crystal & symmetry & system & method & remark & result \\
\hline
alpha-aluminum(III) oxide & - & Hf-O pair (Hf_Al–O_i), charge +2, spin 1/2, about C1 symmetry, nucleus: O with 1 O at 1.35 Å and 3 Al at 1.90 to 2.14 Å, 1.35 Å from the atom with the most spin & r²SCAN on HSE06 geometries & - & quadrupole coupling eQVzz/h of ¹⁷O -16.2 MHz; net spin on the atom (in its Voronoi cell) 0.134 electrons \\
monoclinic zirconium(IV) oxide & P21/c & Ge-Ta pair (Ge_Zr–Ta_Zr), charge 0, spin 1/2, about C1 symmetry, nucleus: O with 1 Ta at 2.07 Å and 2 Zr at 2.12 to 2.20 Å, 2.61 Å from the atom with the most spin & r²SCAN on HSE06 geometries & this charge is never the stable one & quadrupole coupling eQVzz/h of ¹⁷O -1.30 MHz; net spin on the atom (in its Voronoi cell) 0.062 electrons \\
monoclinic HfO2 & P21/c & N on O's site next to Zr on Hf's site, charge 0, spin 1/2, on the O site with 3 Hf at a mean 2.08 Å, about C1 symmetry, nucleus: O with 3 Hf at 2.05 to 2.13 Å, 2.79 Å from the atom with the most spin & DD-PBE0 on HSE06 geometries & this charge is never the stable one; the sign means little, as η is near 1 & quadrupole coupling eQVzz/h of ¹⁷O -0.57 MHz \\
quartz (silicon(IV) oxide) & P3221 & S-Zr pair (S_O–Zr_Si), charge +3, spin 1/2, about C1 symmetry, nucleus: O with 2 Si at 1.59 to 1.64 Å, 3.88 Å from the atom with the most spin & r²SCAN on HSE06 geometries & - & quadrupole coupling eQVzz/h of ¹⁷O -5.44 MHz; net spin on the atom (in its Voronoi cell) 0.004 electrons \\
β-Ga2O3 & C2/m & Fe on Ga's site next to Li on Ga's site, charge -2, spin 5/2, on the Ga site with 6 O at a mean 2.00 Å and the Ga site with 6 O at a mean 2.00 Å, about C1 symmetry, nucleus: O with 3 Ga at 1.85 to 2.11 Å and 1 Fe at 2.08 Å, 2.08 Å from the atom with the most spin & r²SCAN on HSE06 geometries & - & quadrupole coupling eQVzz/h of ¹⁷O -2.89 MHz; net spin on the atom (in its Voronoi cell) 0.088 electrons \\